When a Ge DB with three Ge back bonds near the nitrided-GeO2/Ge(001) interface (0.9 Å into the Ge from interface 2, total charge 0, reaction: Ge• + H2 → Ge-H + H) is calculated with DFT (r2SCAN) (remark: one path at one site in one model; the released atom ends up bonded, not free; only H's modes are counted; not checked against measurements), the ZPE correction to the forward barrier (H) is -0.152 eV, the zero-point correction to the forward migration or reaction barrier for ²H is -0.108 eV, the ΔZPE of the reverse barrier with hydrogen is -0.186 eV, the ZPE correction to the reverse activation energy (D) is -0.132 eV, the ZPE correction to the reaction energy (H) is 0.034 eV and the ΔZPE of reaction for D is 0.024 eV.
We ran DFT (r2SCAN) on a near-interface Si dangling-bond defect backed by one N and two C at nitrided SiO2 on 4H-SiC(11-20) (0.6 Å into the 4H-SiC from interface 1, total charge 0, reaction: Si-H → bare Si + H on a nearby anion) (remark: one path at one site in one model; the products have a lower arrangement; only H's modes are counted; the same calculation in HSE06 missed its lab check) and found that its ZPE correction to the forward barrier (H) is -0.074 eV, its zero-point correction to the forward migration or reaction barrier for ²H is -0.053 eV, its ΔZPE of the reverse barrier with hydrogen is -0.164 eV, its ZPE correction to the reverse activation energy (D) is -0.116 eV, its ZPE correction to the reaction energy (H) is 0.090 eV and its ΔZPE of reaction for D is 0.064 eV.